Computed values

Compound, Space group, Case, Method, Remark, Formation energy E_f [eV]
BaPb2S3, P-3m1, "V_Pb^{0} defect, 24-atom host supercell, chemical potentials taken from the elemental phases", HSE06, doubtful: it includes the strain energy of another functional's geometry, 2.95
Pd4AuZn5, P4/mmm, "V_Zn^{0} defect (site 1 of 3), 40-atom host supercell, chemical potentials taken from the elemental phases", r²SCAN, -, 1.54
Mg2ScZn, P4mm, "Mg_Zn^{0} defect, 32-atom host supercell, chemical potentials taken from the elemental phases", r²SCAN, -, 0.68
BaCu4As2, R-3m, "V_As^{0} defect, 28-atom host supercell, chemical potentials taken from the elemental phases", MACE-MPA-0 (machine-learned potential), -, 1.62
Ti3Ga2N, P4132, "neutral N vacancy, 24-atom cell, from the pure elements", vdW-DF, doubtful: it includes the strain energy of another functional's geometry, 4.52
MnRuIrGa, R3m, "neutral Ru-on-Ga antisite, 32-atom cell, from the pure elements", PBEsol, -, 2.58
ordered Cd0.5Zn0.5In2O4, R3m, "V_In^{0} defect (4-fold site), 28-atom host supercell, chemical potentials taken from the elemental phases", PBEsol, -, 7.67
Ta4AuC2P, P-6m2, "C_Au^{0} defect, 32-atom host supercell, chemical potentials taken from the elemental phases", OFR2, doubtful: it includes the strain energy of another functional's geometry, 2.99
Ti4AlAsN2, P-6m2, "Al_Ti^{0} defect (site 1 of 2), 32-atom host supercell, chemical potentials taken from the elemental phases", SG4, doubtful: it includes the strain energy of another functional's geometry, 2.67
ordered In0.375Ga0.375Al0.25As, R3m, "In_Ga^{0} defect (site 1 of 3), 64-atom host supercell, chemical potentials taken from the elemental phases", PBEsol, -, 0.23
ordered Hg0.5Zn0.5S0.75Se0.25, Pm, "V_Zn^{0} defect (next to 3 S and 1 Se), 32-atom host supercell, chemical potentials taken from the elemental phases", HSE06, doubtful: it includes the strain energy of another functional's geometry, 4.50
ordered ZnSe0.75Te0.25, Amm2, "V_Zn^{0} defect (next to 4 Se), 32-atom host supercell, chemical potentials taken from the elemental phases", r²SCAN, -, 3.27
potassium manganese chloride, P-1, "V_Mn^{0} defect, 30-atom host supercell, chemical potentials taken from the elemental phases", PET-OMat-S (machine-learned potential), -, 2.79
Ta2MoSe4Te2, P3m1, "V_Se^{0} defect (site 1 of 4), 36-atom host supercell, chemical potentials taken from the elemental phases", r2SCAN+rVV10, "doubtful: the cells may differ in a second way, such as a distortion that only some of them made, so their differences needn't come from the stated change", 2.52
MgHf3Pd4, P4/mmm, "Hf_Pd^{0} defect, 32-atom host supercell, chemical potentials taken from the elemental phases", BEEF-vdW, doubtful: it includes the strain energy of another functional's geometry, 2.24
Hf4Nb2C3N3, P2/m, "C_i^{0} defect, 24-atom host supercell, chemical potentials taken from the elemental phases", MACE-MPA-0 (machine-learned potential), -, 5.00
SrW4O12, Im-3m, "H_i^{0} defect, 34-atom host supercell, chemical potentials taken from the elemental phases", r²SCAN, doubtful: the cell's symmetry or starting geometry may have kept it from a lower structure, 3.39
Y3Zn4Ga4, C2/m, "V_Zn^{0} defect, 33-atom host supercell, chemical potentials taken from the elemental phases", PBEsol, -, 1.26
Ca2Pt3Zn, R-3m, "neutral Ca vacancy, 24-atom cell, from the pure elements", HSE06, doubtful: it includes the strain energy of another functional's geometry, 2.05
SrAu2ZnSn, I-4m2, "V_Zn^{0} defect, 25-atom host supercell, chemical potentials taken from the elemental phases", PET-MAD-S 1.6 (machine-learned potential), -, 0.52
La2InSi2, P4/mbm, "V_Si^{0} defect, 30-atom host supercell, chemical potentials taken from the elemental phases", AM05, doubtful: it includes the strain energy of another functional's geometry, 1.53
AuGa2Se4, P-42m, "neutral Se vacancy, 28-atom cell, from the pure elements", PET-MAD-S 1.6 (machine-learned potential), -, 1.30
Rb2TeBr4I2, I4/m, "neutral I vacancy, 36-atom cell, from the pure elements", HSE06, doubtful: it includes the strain energy of another functional's geometry, 1.06
chromium monosilicide, P4/nmm, "C_i^{0} defect, Cr-rich case, periodic cell with 32 atoms", r²SCAN, -, 2.20
ordered Mg0.4Zn0.6Se0.8Te0.2, R3m, "Te_Se^{0} defect (site 4 of 4), 40-atom host supercell, chemical potentials taken from the elemental phases", r2SCAN+D3(BJ), -, 1.08
BSiPN4, R3, "F_i^{0} defect, 49-atom host supercell, chemical potentials taken from the elemental phases", LDA, doubtful: it includes the strain energy of another functional's geometry, -1.79
PtAl4Si, R-3m, "Si_i^{0} defect, 24-atom host supercell, chemical potentials taken from the elemental phases", LDA, doubtful: it includes the strain energy of another functional's geometry, 1.29
In9SnBi2, P4/mmm, "neutral Sn-on-In antisite (site 3 of 4), 24-atom cell, from the pure elements", r²SCAN, "doubtful: the cells may differ in a second way, such as a distortion that only some of them made, so their differences needn't come from the stated change", 0.02
Au7Ag5, C2/m, "V_Ag^{0} defect (next to 2 Ag and 10 Au), Au-rich case, periodic cell with 36 atoms", PET-OMat-S (machine-learned potential), -, 0.48
Hf2S3Se, Pm, "neutral Se interstitial, 24-atom cell, from the pure elements", r2SCAN+D3(BJ), -, 2.09
ScPt5Pd2, I4/mmm, "neutral Pt-on-Pd antisite, 32-atom cell, from the pure elements", MACE-MPA-0 (machine-learned potential), -, 0.02
ordered Ta0.5Nb0.5As1.25P0.75, Cm, "As_P^{0} defect (next to 3 As, 2 Nb and 1 Ta), 36-atom host supercell, chemical potentials taken from the elemental phases", r²SCAN, -, 0.27